First-principles data

Ru5NbZr2B2 in P4/mbm
functional: r²SCAN
plasma frequency: 2.85 eV
r.m.s. Fermi speed: 4.00 ×10⁵ m/s
product of resistivity and mean free path: 26.4 ×10⁻¹⁶ Ω m²
smallest principal plasma frequency: 2.80 eV
largest intraband plasma frequency: 2.93 eV
ρ0λ along the best axis: 21.2 ×10⁻¹⁶ Ω m²

Ga3Pd4Sr2 in Cmce
functional: r²SCAN
main component Vzz of the EFG tensor at Sr: 1.48 ×10²¹ V/m²
EFG asymmetry (Sr): 0.04
absolute value of eQV_zz/h at the strontium nucleus: 10.9 MHz
highest nuclear quadrupole resonance frequency of strontium: 1.82 MHz

Ru6MnNb5 in Immm
functional: r²SCAN
average Bader volume of Nb: 13.1 Å3
average Bader volume of Mn: 11.1 Å3
average Bader volume of Ru: 18.2 Å3

Sm5Pm3N8 in R-3m
functional: r²SCAN
electron density-of-states effective mass: 0.42 m_e
effective density of states for electrons at T = 300 K: 6.8e+18 per cm³
energy difference between the first and second conduction bands: 0.00 eV
hole effective mass mh*: 0.44 m_e
m*_DOS,h: 1.2 m_e
NV (300 K): 3.3e+19 per cm³

Li2CuF6 in Pnnm
functional: r²SCAN
mean net atomic charge of Li from Bader analysis: 0.92 e
mean net atomic charge of Cu from Bader analysis: 1.83 e
mean net atomic charge of F from Bader analysis: -0.61 e

LaRh2O5 in Pnma
functional: r²SCAN
shortest Rh–O bond length: 1.98 Å
shortest La–O bond length: 2.38 Å

TbPbKCl6 in P-31c
functional: r2SCAN+rVV10 shifted to the HSE06 gap
long-wavelength index of refraction: 1.77
electronic dielectric constant: 3.13
real part of the complex refractive index at 589 nm: 1.81
long-wavelength birefringence: 0.052
Δn at 589 nm: 0.058
Abbe coefficient: 29

La4PSe3 in Cmmm
functional: r2SCAN+rVV10
main component Vzz of the EFG tensor at P: -0.31 ×10²¹ V/m²
EFG asymmetry (P): 0.48

Sn2AuAg5 in Pbam
functional: r²SCAN
optical reflectivity R at 450 nm: 65 %
optical reflectivity R at 550 nm: 65 %
optical reflectivity R at 633 nm: 75 %
optical reflectivity R at 650 nm: 76 %

Bi2ZnSe4 in C2/m
functional: r2SCAN shifted to the HSE06 gap + SOC
principal refractive index at 589 nm (axis inclined 16° to c): 4.49
refractive index for 589 nm light polarised parallel to the b-axis: 5.31
589 nm refractive index along an indicatrix axis inclined at 10° to a: 5.36

ZnCuZr4 in I422
functional: r²SCAN
absolute value of eQV_zz/h at the copper nucleus: 17.0 MHz
highest nuclear quadrupole resonance frequency of copper: 8.52 MHz
main component Vzz of the EFG tensor at Zn: 4.33 ×10²¹ V/m²
EFG asymmetry (Zn): 0.00
absolute value of eQV_zz/h at the zinc nucleus: 12.8 MHz
highest nuclear quadrupole resonance frequency of zinc: 3.83 MHz

PtNiMn2N in P4/mmm
functional: r²SCAN
maximum sphere-projected spin moment: 3.23 Bohr magnetons
energy of the lowest competing magnetic order relative to the lowest altermagnetic order: -100 meV per magnetic atom